With LC-ωPBE-D3(BJ)/SMD//B3LYP-D4, we obtain for the aqueous-phase oxidation of SiH(GeH3)2-GeH3 (a cluster representing SiGe) at the Si-Ge bond by the ClO⁻ ion (multistep oxidation in 1 M etchant with 3 extra explicit solvent waters) (remark: this method missed its lab check) a complexation free energy at 25 °C (reactant complex minus separated reactants) of 28.7 kJ mol⁻¹, a relative Gibbs energy of TS1 (Si-O formation, 25 °C, separated reactants taken as zero) of 56.3 kJ mol⁻¹, a free energy ΔG of the reaction intermediate referenced to infinitely separated reactants (adduct, 25 °C) of 57.9 kJ mol⁻¹, a free-energy barrier height of TS2 vs. free reactants (Ge–O made, Si–Ge and O–Cl broken), 25 °C of 90.6 kJ mol⁻¹ and a relative Gibbs energy of the post-reaction complex (25 °C, separated reactants as zero) of -359.8 kJ mol⁻¹.

With ωB97M-V/C-PCM//B3LYP-D4, we obtain for the aqueous cleavage of the Ge-Si bond of GeH(SiH3)(OH)-SiH3 (a cluster model of SiGe) by acid hydrolysis with H3O⁺ (3 further explicit waters, etchant at 1 mol/L, direct path with no adduct) (remark: this method missed its lab check; probably too high, as the hydronium must stay beside the bond) a complexation free energy at 25 °C (reactant complex minus separated reactants) of 19.1 kJ mol⁻¹ and a relative Gibbs energy of the post-reaction complex (25 °C, separated reactants as zero) of 14.5 kJ mol⁻¹.

With PBE0-D3(BJ)/SMD//B3LYP-D4, we obtain for HF2⁻-mediated Sn–O bond scission in the SnO2 model cluster Sn(OH)3-OSn(OH)3 in water (pathway with the entering group first bound to the metal, at 1 M etchant with 2 more explicit waters) (remark: this method missed its lab check; includes the metal's uptake of water; the metal may hold too few waters; forms with a further bridge, which can be much lower, were left out) a complexation free energy at 25 °C (reactant complex minus separated reactants) of -37.8 kJ mol⁻¹, a Gibbs energy of activation for TS1 measured from the separated reactants (Sn-F formation and H transfer, 25 °C) of -22.4 kJ mol⁻¹, a ΔG(INT1) at 25 °C relative to separated reactants (scissile bond intact, incoming non-water ligand coordinated to the metal) of -81.6 kJ mol⁻¹, a free energy of the second transition state (formation of the Sn–F bond) relative to the isolated reactants at 25 °C of -64.9 kJ mol⁻¹, a second-intermediate free energy referenced to the free reactants (bond not yet broken, entering group other than water bonded to the metal, 25 °C) of -123.5 kJ mol⁻¹ and a relative Gibbs energy of TS3 (Sn-O scission, 25 °C, separated reactants = 0) of -72.0 kJ mol⁻¹.

With ωB97M-V/C-PCM//B3LYP-D4, we obtain for the aqueous cleavage, by acid hydrolysis with H3O⁺, of the Zr-O bond of Zr(OSiH3)2(OH)-OSiH3 in a cluster model of zirconium silicate (3 additional explicit water molecules, 1 M etchant, hydrolysis) (remark: this method missed its lab check; includes the metal's uptake of water; the metal may hold too few waters; forms with a further bridge, which can be much lower, were left out) a complexation free energy at 25 °C (reactant complex minus separated reactants) of -61.0 kJ mol⁻¹, a free energy change from the separate reactants to the Zr-O bond-breaking transition state at 25 °C of -18.2 kJ mol⁻¹ and a relative Gibbs energy of the post-reaction complex (25 °C, separated reactants as zero) of -29.3 kJ mol⁻¹.

With PBE0-D3(BJ)/SMD//B3LYP-D4, we obtain for the aqueous cleavage of the Si-H bond of Si-H on the dimer of a nine-atom cage cut from Si(100) and capped with H (a cluster model of silicon) by F⁻ with NH4⁺ (3 extra explicit H2O, [preassociated etchant] = 1 M, associative mechanism) (remark: this method missed its lab check) a complexation free energy at 25 °C (reactant complex minus separated reactants) of 25.6 kJ mol⁻¹, a relative Gibbs energy of TS1 (Si-F formation, 25 °C, separated reactants taken as zero) of 71.9 kJ mol⁻¹, a free energy ΔG of the reaction intermediate referenced to infinitely separated reactants (adduct, 25 °C) of 62.7 kJ mol⁻¹, a G(TS2) − G(separated reactants) for the Si–H bond-breaking and H-transfer step at 25 °C of 115.8 kJ mol⁻¹ and a relative Gibbs energy of the post-reaction complex (25 °C, separated reactants as zero) of 5.2 kJ mol⁻¹.

Calculations on the aqueous cleavage of the Si-N bond of Si(NH2)(OH)2-NH2 (a cluster model of silicon nitride) by the HO2⁻ anion with its O-O bond intact (associative attack at 1 molar etchant, with 3 more water molecules included explicitly) with r²SCAN-D4/SMD//B3LYP-D4 (remark: this method missed its lab check) yield a complexation free energy at 25 °C (reactant complex minus separated reactants) of -0.8 kJ mol⁻¹, a relative Gibbs energy of TS1 (Si-O formation, 25 °C, separated reactants taken as zero) of 25.7 kJ mol⁻¹, a free-energy difference at 25 °C (first intermediate, an adduct, minus separated reactants) of 12.0 kJ mol⁻¹, a relative Gibbs energy of TS2 (2 H transfers, 25 °C, separated reactants = 0) of 19.7 kJ mol⁻¹, a Gibbs free energy change from the separated reactants to the second intermediate, an adduct, at 25 °C of -10.5 kJ mol⁻¹ and a relative Gibbs energy of TS3 (Si-N scission, 25 °C, separated reactants = 0) of 1.7 kJ mol⁻¹.

Calculations on the aqueous cleavage of the Ge-Ge bond of Ge(OH)-Ge at a corner of a ten-atom cage cut from germanium and capped with H, as on a (111) face (a cluster model of germanium) by HF (3 further explicit waters, etchant at 1 mol/L, associative path) with PBE0-D3(BJ)/SMD//B3LYP-D4 (remark: this method missed its lab check) yield a complexation free energy at 25 °C (reactant complex minus separated reactants) of 10.3 kJ mol⁻¹, a relative Gibbs energy of TS1 (Ge-F formation, 25 °C, separated reactants taken as zero) of 103.2 kJ mol⁻¹, a free-energy difference at 25 °C (first intermediate, an adduct, minus separated reactants) of 91.2 kJ mol⁻¹, a free energy of intermediate 2, with the bond cleaved and a new group on the centre, relative to the isolated reactants at 25 °C of 130.3 kJ mol⁻¹, a Gibbs free energy of TS3 (H transfer) relative to the separated reactants at 25 °C of 129.5 kJ mol⁻¹ and a relative Gibbs energy of the post-reaction complex (25 °C, separated reactants as zero) of 27.3 kJ mol⁻¹.

Calculations on Si-C bond breaking by HF in the water-solvated Si(OH)3-CH3 cluster model of a low-permittivity organosilicate (associative attack at 1 molar etchant, with 2 more water molecules included explicitly) with LC-ωPBE-D3(BJ)/SMD//B3LYP-D4 (remark: this method missed its lab check) yield a complexation free energy at 25 °C (reactant complex minus separated reactants) of 25.6 kJ mol⁻¹, a free energy of activation from the separated reactants to the first transition state at 25 °C (Si–F bond formation with 2 hydrogen transfers) of 79.6 kJ mol⁻¹, a free energy ΔG of the reaction intermediate referenced to infinitely separated reactants (adduct, 25 °C) of 72.8 kJ mol⁻¹, a free energy of the second transition state (Si–C bond breaking and hydrogen transfer) relative to the isolated reactants at 25 °C of 173.7 kJ mol⁻¹ and a relative Gibbs energy of the post-reaction complex (25 °C, separated reactants as zero) of -84.6 kJ mol⁻¹.